crystal & space group & case & expt. & method & remark & calculated band gap [eV] \\
\hline
Pd$_{2}$NiSi$_{4}$ & R$\bar{3}$m & - & - & HSEsol & - & 0.0 \\
TaRuP & Pnma & - & - & HSE06 & - & 0.0 \\
Ag3GeF7 & R3m & -1.5% uniaxial strain along [11-20] & - & GW (G₀W₀@HSE06) & - & 4.0 \\
MgSnO$_{3}$ & Cmcm & - & MgSnO3 (phase not stated): optical gap = 3.38 eV (film, direct allowed, spray-deposited from 1:1 Mg:Sn solution, annealed at 500 C, Tauc plot) & WC & - & 1.9 \\
ZnSnO$_{3}$ & R32 & in the ZnPbO$_{3}$ lattice & ZnSnO3 (phase not stated): band gap = 3.5 eV (1e+20 carriers per cm³) & HSE06 & - & 2.7 \\
Cs$_{2}$SiH$_{6}$ & Fm$\bar{3}$m & under uniaxial strain of +2% in the [001] direction & - & M08-SO & - & 5.0 \\
Ti5Ru3 & P4/mmm & - & - & PBEsol & - & 0.0 \\
Ti$_{3}$Co$_{5}$ & Cmmm & under uniaxial strain of +0.5% in the [001] direction & - & r²SCAN & - & 0.0 \\
Ta$_{2}$TiMoSi$_{4}$ & Pmm2 & under uniaxial strain of +1% in the [010] direction & - & HSE06 & - & 0.0 \\
Sn3Zr2SSe9 & P3m1 & - & - & GW (G₀W₀@HSE06) & - & 1.1 \\
TaMnIr$_{6}$ & P4/mmm & ferromagnetic alignment & - & PBEsol & - & 0.0 \\
SrMgTi2N4 & P4mm & - & - & r²SCAN & - & 1.2 \\
Nb$_{2}$Ti$_{3}$V$_{4}$ & P$\bar{3}$m1 & biaxially strained by -1% in the (0001) plane & - & PBEsol & - & 0.0 \\
In$_{5}$GaAs$_{6}$ & P3m1 & - & - & HSE06+D3(BJ) & - & 0.3 \\
CaGeO$_{3}$ wollastonite & - & biaxially strained by +2.4% in the (001) plane & - & mBJ & - & 5.8 \\
GaAl$_{4}$As$_{4}$Sb & Imm2 & biaxially strained by -1.5% in the (001) plane & - & LC-ωPBE & doubtful: the k-mesh, or the interpolation on it, may be too coarse & 7.3 \\
Ti4Pd3Au & Pm & - & - & AM05 & - & 0.0 \\
Cs$_{3}$K$_{2}$AgSb$_{2}$ & R$\bar{3}$m & biaxially strained by -2.4% in the (10$\bar{1}$0) plane & - & evGW0@PBEsol & - & 2.0 \\
Fe$_{2}$Co$_{2}$Pd$_{3}$ & R3m & biaxially strained by +1.6% in the (0001) plane & - & HSE06 & - & 0.0 \\
K4Ta3NbO12 & Im-3m & -2% biaxial strain in the (111) plane & - & HSE12 & - & 3.7 \\
C$_{10}$H$_{9}$NO$_{2}$ & P2$_{1}$ & at 4 gigapascals & - & HSE06+D3(BJ) & - & 3.6 \\
InAl5As5Sb & Cm & -0.8% uniaxial strain along [010] & - & PBEsol+D3 & - & 1.0 \\
B$_{2}$S$_{2}$O$_{9}$ & C2 & - & - & LDA & - & 7.2 \\
Fe$_{2}$B & I4/mcm & at 1.5 gigapascals & Fe2B (I4/mcm) at ambient pressure: band gap = 0 eV (a metal, no gap) & MVS & - & 0.0 \\
Mg2CdZnS4 & P3m1 & +2.4% biaxial strain in the (0001) plane, other dimensions held & - & DSH & - & 3.6 \\
Sr$_{3}$Cu$_{2}$Zn$_{2}$As$_{4}$ & P$\bar{3}$m1 & (0001) biaxial strain, ε$_{∥}$ = +2.4%, ε$_{⊥}$ = 0 & - & HSE06 & doubtful & 0.4 \\
SrSn2Se3 & Immm & -2.4% uniaxial strain along [010] & - & HSE06 & - & 0.9 \\
WSnPtS$_{6}$ & P3m1 & - & - & r2SCAN+rVV10 & - & 0.0 \\
ZrSn$_{3}$S$_{5}$Te$_{3}$ & P3m1 & at 1.5 gigapascals & - & HSE06+D3(BJ) & - & 0.0 \\
SrBi2PbO6 & R3 & on the lattice of SrBi2TiO6 & - & AM05 & - & 2.0 \\
ZrI$_{2}$ & R3m & - & ZrI2 (α (β-MoTe2 type), P21/m): band gap = 0.1 eV (approximate, electrical) & HSE06+D3(BJ) & - & 1.0 \\
Fe$_{3}$B & Pnma & [001] axis strained by +1.5%, remaining dimensions unchanged & - & HSE06 & - & 0.0 \\